First-principles data

A gallium-on-silicon substitution (Ga_Si) (site 2 of 2) in ordered Ge₀.₂₅Si₀.₇₅O₂ [P-4] (substituted fraction x = 1/6) was studied in HSE06@PBE, where its calculated max. energy gap near E_F equals 4.476 eV, its calculated energy gap between occupied and unoccupied states equals 1.771 eV, its net spin magnetization integrated over the cell equals 1 μB and its largest on-site spin moment equals 0.262 μB. ordered Zr₅Al₀.₅Ga₀.₅Sn₃ [P-31m] was studied in r2SCAN, where its ΔE_f equals -0.70 eV per atom. Within MACE-MPA-0 (machine-learned potential), Co₂Cu [P-3m1] is found to have an elastic stiffness coefficient c44 of 72.54 GPa, a Voigt-Reuss-Hill Poisson ratio ν_VRH of 0.287, an aggregate compressional wave velocity V_P of 5.740 km/s, a polycrystalline shear wave velocity of 3.134 km/s and a Debye temperature Θ_D from the average sound velocity of 463.8 K. ordered ZrSi₀.₅Ge₀.₅(1 0 0) surface [Pmn2₁] (t_film = 7.6 Å) was studied in PBEsol, where its density of electronic states g(E) within roughly 0.2 eV on either side of the Fermi level equals 0.495 states/eV per atom. Within r2SCAN, B2PN [Cm] is found to have a mean atomic volume of 8.7 Å³ per atom. Within LDA, hexagonal diamond silicon(10-10) surface [P6₃/mmc] (13.3 Å layer with hydrogen surface passivation) (remark: doubtful: it includes the strain energy of another functional's geometry) is found to have a surface energy γ relative to the bulk crystal and gas-phase H₂ of 0.013 J m⁻². Within PBEsol, Mn substituting for W in hexagonal WSi2 [P6222] (1 in 9) is found to have a ΔE_sub of 0.38 eV. A neutral rhodium-site vacancy (V_Rh) in spinel MnRh₂O₄ (28-atom supercell, elemental reference states) was studied in PBEsol, where its ΔE_f equals 0.23 eV.